At the r2SCAN level, TiRhSn (F-43m) shows a formation energy per atom of -0.6 eV per atom.
According to HSE06, Ag2SnBr6 (R-3) has a theoretical minimum direct energy gap of 2.13 eV.
According to r2SCAN+rVV10, Cs4Ge3Br12 (R-3m, no. 166) has a formation energy per atom of -1.3 eV per atom.
According to r2SCAN, TiCaO3 (P4mm, no. 99) has a density of 3.85 g/cm³ and a cohesive energy per atom of 6.45 eV per atom. As measured, TiCaO3 (Pnma) has a density of 4 g/cm³.
According to r2SCAN+U, TcCr2NiO6 (R3, no. 146) has a theoretical band gap of 2.1 eV.
According to HSE06, Sr3P4 (Fdd2, no. 43) has a theoretical minimum direct energy gap of 1.69 eV.
According to r2SCAN+U+rVV10, Cs2PbCrCl6 (P4/mnc) has a density of 4.06 g/cm³ and a signed distance to the hull of all other phases (positive above) of 20 meV per atom.
At the r2SCAN level, TiLu2PbO6 (P2_1/m, no. 11) shows a density of 8.37 g/cm³, a signed distance to the hull of all other phases (positive above) of 14 meV per atom and a cohesive energy per atom of 6.51 eV per atom.
According to r2SCAN+U, Fe2CaSrO5 (C2, no. 5) has a largest site-resolved magnetic moment of 3.88 μB, a net magnetization of 0.00 T and an energetic preference for ferromagnetism over the lowest-lying alternative ordering of -239.3 meV per magnetic atom.
According to r2SCAN+rVV10, Ta3As2Te2 (R3m, no. 160) has a theoretical band gap of 0.0 eV.
At the r2SCAN level, CdGeN2 (I-42d, no. 122) (remark: the crystal is unstable) shows an energy released on O2 uptake of 5.30 eV per molecule.
According to r2SCAN+U, SrNi2O5 (P-1) has a magnetic moment of 0.0 Bohr magnetons per atom.
At the r2SCAN level, ε-NbN (P6_3/mmc, no. 194) shows a density of 8.21 g/cm³, a signed distance to the hull of all other phases (positive above) of 246 meV per atom, a cohesive energy per atom of 6.70 eV per atom and a density of states at the Fermi level of 0.57 per eV per atom. Experimentally, NbN (phase not stated) has a cohesive energy of 347 kcal/mol, or 7.52 eV per atom. Experimentally, NbN (δ, cubic, B1 (rock-salt), Fm-3m) has a density of 8.47 g/cm³ (calculated from X-ray lattice constants).
According to r2SCAN, Pt2PdY (P4/mmm, no. 123) has a formation energy per atom of -1.0 eV per atom.
At the r2SCAN level, Ni11Mg (Cmmm, no. 65) shows a density of 8.49 g/cm³, a cohesive energy per atom of 4.40 eV per atom and a density of states at the Fermi level of 0.998 per eV per atom.
According to r2SCAN, NaCN (Imm2) has a density of 1.71 g/cm³, a signed distance to the hull of all other phases (positive above) of 196 meV per atom and a cohesive energy per atom of 4.78 eV per atom. Experiment gives NaCN (Fm-3m) a density of 1.596 g/cm³.